We ran DFT-r2SCAN on YNiHgGe2 (I-4m2) (+2.25% biaxial strain in the (001) plane) and found that its computed band-gap energy is 0.0 eV. We ran DFT (LDA) on Al3Co5 (Im-3m, no. 229) (remark: doubtful) and found that its cell volume per atom is 11 Å^3/atom. We ran DFT-PBEsol on InYSe2S (Cc, no. 9) and found that its incompressibility is 61 GPa. We ran Stillinger-Weber (force field) on Zn4Hg2S3Se3 (P3m1, no. 156) and found that its cell volume per atom is 23 Å^3/atom. When W3Ti2 (R-3m, no. 166) (+3% (0001) biaxial strain) is calculated with MACE-MPA-0 (machine-learned potential) (remark: without LO-TO splitting), the maximum zone-center phonon frequency (no LO-TO splitting) is 260 cm-1. We ran DFT-r2SCAN on AlNi2 (Cmc2_1, no. 36) (remark: without LO-TO splitting) and found that its maximum zone-center phonon frequency (no LO-TO splitting) is 369 cm-1. We ran DFT-HSE06 on ZnBaLiF6 (P312, no. 149) (remark: doubtful: the run may have ended in a false, metastable or unconverged electronic or spin state) and found that its lowest Γ-point phonon frequency excluding acoustic modes (imaginary reported as negative) is -337.8 cm-1. When B3PAsSb (Cm, no. 8) (uniaxial [100] strain of -0.8%) is calculated with DFT-HSE06, the computed band-gap energy is 1.3 eV. When Pd4Si (Cmmm, no. 65) is calculated with DFT-r2SCAN, the bulk resistivity at room temperature is 7 uOhm cm. In experiments on Pd4Si (amorphous), the resistivity is 102 μΩ cm (metallic glass). We ran optB88-vdW on La3CdO (Pm-3m, no. 221) and found that its lowest Γ-point phonon frequency excluding acoustic modes (imaginary reported as negative) is 74.79 cm-1. We ran DFT-PBEsol on SnZrTiSe6 (R3, no. 146) (remark: doubtful: it includes the strain energy of another functional's geometry) and found that its formation energy is -0.8 eV atom⁻¹. When IrRu5 (P-62m, no. 189) is calculated with PET-MAD-S 1.6 (machine-learned potential), the incompressibility is 267 GPa. We ran r²SCAN+rVV10 on AlBN2 (Cm, no. 8) (+0.5% (100) biaxial strain) and found that its longest B–neighbour distance in the first coordination sphere is 1.515 angstrom and its out-of-plane strain normal to (100) is -0.383 %. When CuRu3Y2 (R-3m, no. 166) is calculated with PBEsol+DMFT, the largest local d moment surviving at long times in the paramagnet is 0.240 μ_B, the max. instantaneous d moment is 1.544 μ_B and the m*/m_band is 1.264. We ran DFT-HSE06 on Ga2CuRh4Cr (P4/mmm, no. 123) (external pressure of 5 GPa) and found that its total magnetic moment per atom is 0.0 Bohr magnetons per atom. When La4Se3SCl4 (Pm) is calculated with DFT-r2SCAN, the static dielectric constant ε_0 is 19.